Compound & Case & Theory & Remark & Result \\
\hline
clean Ir(111) & O atom (in H2O; bonded to 2 H, and to Ir of the surface; donating an H bond to O) of reacted H2O2 (split into H2O (on Ir) and O (on Ir)), θ = 0.98 nm⁻² & PBEsol ΔSCF on r²SCAN+rVV10 geometries & other products may be lower & binding energy Eb of the oxygen 1s level with respect to the Fermi energy after calibration to one experimental line 533.14 eV \\
Si(111), with one Cl on each top Si atom & etch step (*Si)2SiCl2 + F2(g) → (*Si)SiCl2F + *SiF (F2 breaking the Si-Si back bond; once the site has reacted with 1 Cl2), 1.15 nm² cell & rev-vdW-DF2//r²SCAN+rVV10 & r2SCAN+rVV10 missed its lab check on barriers; a lower path may exist; a structure isn't fully relaxed; an adsorbed atom starts beneath the surface; includes the strain of a crowded layer & activation energy from the adsorbed state 0.40 eV; transition state energy with respect to the separated reactants 0.29 eV; Ea,overall (largest rise from any state to a later one) 0.40 eV \\